Simulation summary

| formula | space group | system | method | remark | result |
|---|---|---|---|---|---|
| tetragonal ScNi2Zn | #123 | - | r²SCAN+rVV10 | - | DOS near E_F (about ±0.2 eV) 0.423 states/eV per atom; average Fermi velocity 4.667 10⁵ m/s |
| Cd2GeO4 | I4/mmm | on the lattice of Pb2GeO4 | BEEF-vdW | - | DOS near E_F (about ±0.2 eV) 0.235 states/eV per atom |
| tetragonal Y2Ni4AlGe3 | #115 | - | r²SCAN+rVV10 | - | DOS near E_F (about ±0.2 eV) 0.583 states/eV per atom |
| tetragonal Ti2MnPt2CuAl2 | #115 | - | PBEsol | - | DOS near E_F (about ±0.2 eV) 0.505 states/eV per atom; isotropic shear modulus μ (Hill approximation) 69.35 GPa; Young's modulus E in the Hill approximation 185.9 GPa; C11 317.2 GPa; C12 93.80 GPa; C13 173.3 GPa |
| Al3NbMo4 | P4/mmm | -1% biaxial strain in the (100) plane | mTASK | - | DOS near E_F (about ±0.2 eV) 0.503 states/eV per atom |
| orthorhombic Zr3Rh2PdAlIn2 | #38 | (001)-plane biaxial strain: -2% | PBEsol | - | DOS near E_F (about ±0.2 eV) 0.498 states/eV per atom; average in-plane stress (tensile positive) -4.266 GPa |
| tetragonal MoPd7 | #139 | (100)-plane biaxial strain: -2.25% | r2SCAN | - | DOS near E_F (about ±0.2 eV) 0.842 states/eV per atom; energy difference ΔE with respect to the unstrained lattice 12.54 meV/atom; average in-plane stress (tensile positive) -6.210 GPa |
| cubic PtLi7 | #225 | (001)-plane biaxial strain: +1% | PBEsol | doubtful: the k-mesh, or the interpolation on it, may be too coarse | DOS near E_F (about ±0.2 eV) 0.352 states/eV per atom |
| tetragonal Mo2Co | #140 | under uniaxial strain of -2.25% in the [110] direction, other dimensions fixed | r2SCAN | - | DOS near E_F (about ±0.2 eV) 1.000 states/eV per atom; energy difference ΔE with respect to the unstrained lattice 9.535 meV/atom; applied uniaxial stress (σ > 0 for tension) -10.18 GPa |
| hexagonal Ti6CuTeSe | #174 | - | PBEsol | - | DOS near E_F (about ±0.2 eV) 0.715 states/eV per atom |
| orthorhombic V9Cu | #65 | - | PBEsol | - | DOS near E_F (about ±0.2 eV) 1.466 states/eV per atom |
| monoclinic SbTeSe3 | #11 | under 3 GPa pressure | HSE06 | doubtful: the cell's symmetry or starting geometry may have kept it from a lower structure | DOS near E_F (about ±0.2 eV) 0.285 states/eV per atom |
| TaW2Co | Fm-3m | - | BEEF-vdW | not the ground state | DOS near E_F (about ±0.2 eV) 0.838 states/eV per atom; average Fermi velocity 2.642 10⁵ m/s; spin polarization near the Fermi level -0.55 %; highest spin magnetic moment among all atomic sites 1.331 μ_B |
| hexagonal LaPd2Ga | #194 | - | HSE06 | - | DOS near E_F (about ±0.2 eV) 0.375 states/eV per atom |
| cubic VWMnGe | #216 | - | PBEsol | not the ground state; doubtful | DOS near E_F (about ±0.2 eV) 0.832 states/eV per atom; average Fermi velocity 3.149 10⁵ m/s |
| tetragonal URuSb2 | #129 | - | HISS | - | DOS near E_F (about ±0.2 eV) 0.342 states/eV per atom; spin polarization near the Fermi level -0.76 %; highest spin magnetic moment among all atomic sites 1.925 μ_B |
| Sr2Cu2Al | R-3m | -2.4% biaxial strain in the (0001) plane | LDA | - | DOS near E_F (about ±0.2 eV) 0.651 states/eV per atom |
| monoclinic CoPt3GeSi3 | #6 | (010)-plane biaxial strain: -2.4% | TPSS | - | DOS near E_F (about ±0.2 eV) 0.267 states/eV per atom |
| tetragonal La2BiAs | #123 | - | PBEsol | - | DOS near E_F (about ±0.2 eV) 0.118 states/eV per atom |
| tetragonal Sr2PtCoSi2 | #115 | (001)-plane biaxial strain: +1.6% | PBEsol | - | DOS near E_F (about ±0.2 eV) 0.636 states/eV per atom; average in-plane stress (tensile positive) 1.317 GPa |
| trigonal InAlB2P4 | #156 | (0001)-plane biaxial strain: -4.5% | r2SCAN | - | DOS near E_F (about ±0.2 eV) 0.230 states/eV per atom; energy difference ΔE with respect to the unstrained lattice 47.23 meV/atom; average in-plane stress (tensile positive) -10.15 GPa |
| Ta2ReS2Se4 | P3m1 | - | MS0 | - | DOS near E_F (about ±0.2 eV) 0.694 states/eV per atom |
| orthorhombic Ti3Ga5 | #47 | - | LDA | - | DOS near E_F (about ±0.2 eV) 0.538 states/eV per atom |
| orthorhombic Sc5SbTe4 | #71 | at the lattice parameters of Sc5AsTe4 | HSE06 | - | DOS near E_F (about ±0.2 eV) 0.492 states/eV per atom |